In₇La₄Li₂MgPt₂ [P1], -1.5% biaxial strain in the (001) plane, other dimensions held; r2SCAN; electronic density of states near the Fermi level (within about 0.4 eV) 0.583 states/eV per atom; energy relative to the unstrained structure 5.099 meV per atom; average in-plane normal stress (+ tensile, − compressive) -2.357 GPa
PuSi [Pnma]; HSE06; electronic density of states near the Fermi level (within about 0.4 eV) 0.323 states/eV per atom; DOS spin polarization near EF 13.33 %; maximum spin magnetic moment on a single atom 5.062 μB
Ag₂Ga₃Sc₆Sn [I4mm]; PBEsol; electronic density of states near the Fermi level (within about 0.4 eV) 0.766 states/eV per atom
GeLaMn₂Si [I4mm], spins ferromagnetic; PBEsol; electronic density of states near the Fermi level (within about 0.4 eV) 0.703 states/eV per atom; DOS spin polarization near EF -21.15 %; maximum spin magnetic moment on a single atom 1.900 μB
HfNbPt₂S₈ [C2/m]; MS1; electronic density of states near the Fermi level (within about 0.4 eV) 0.224 states/eV per atom
MoS₆Se₂Ti₃ [C2/m]; PBEsol; electronic density of states near the Fermi level (within about 0.4 eV) 0.455 states/eV per atom
SSe₃TaW [P3̄m1], at 8 GPa; r²SCAN+rVV10; electronic density of states near the Fermi level (within about 0.4 eV) 0.324 states/eV per atom
Nb5Ge3 [I4/mcm], at 15 GPa; rev-vdW-DF2; electronic density of states near the Fermi level (within about 0.4 eV) 0.428 states/eV per atom
Ge₄Ir [P3₁21]; r²SCAN+SOC; electronic density of states near the Fermi level (within about 0.4 eV) 0.208 states/eV per atom
SeTeV₆ [P3], at 6 GPa; vdW-DF3-opt2; electronic density of states near the Fermi level (within about 0.4 eV) 0.627 states/eV per atom
BaCaSn₂Zn₂ [Imm2], at 4 GPa; r2SCAN; electronic density of states near the Fermi level (within about 0.4 eV) 0.237 states/eV per atom
NbSSe₃W [C2/m]; GFN1-xTB (tight binding); electronic density of states near the Fermi level (within about 0.4 eV) 0.837 states/eV per atom